Calculations on AgBiCsRb in P2_1/m, no. 11 with optB88-vdW yield an energy of formation of -0.46 eV per atom.

With PBEsol, we obtain for AlCu2GaO4 in P-6m2, no. 187 an energy of formation of -1.74 eV per atom.

Calculations on Pd4InGa5 in Cm with PBEsol yield an energy of formation of -0.54 eV per atom.

With r2SCAN, we obtain for TaRuAgAl in F-43m an energy of formation of -0.11 eV per atom.

Calculations on AgCl6Fr2 in Fm-3m, no. 225 with r2SCAN yield an energy of formation of -1.17 eV per atom.

Calculations on ZrAuAg in I4mm with HSE06 yield an energy of formation of -0.34 eV per atom.

Calculations on Y2CoMnO6 in R-3 with PBEsol yield an energy of formation of -2.52 eV per atom.

Calculations on Ag2BiS4Sc in P2/m, no. 10 with LDA (remark: doubtful: it includes the strain energy of another functional's geometry) yield an energy of formation of -0.76 eV per atom.

With PET-OMAD-S (machine-learned potential), we obtain for Cd3PbSSe3 in P3m1, no. 156 an energy of formation of -0.49 eV per atom.

Calculations on Bi2CuLiSe4 in P2/m, no. 10 with r2SCAN yield an energy of formation of -0.51 eV per atom.

Calculations on Ca6Mg2N in Fm-3m with r2SCAN yield an energy of formation of -0.35 eV per atom.

With PET-OMat-S (machine-learned potential), we obtain for Hf5Au3 in P4/mmm an energy of formation of -0.45 eV per atom.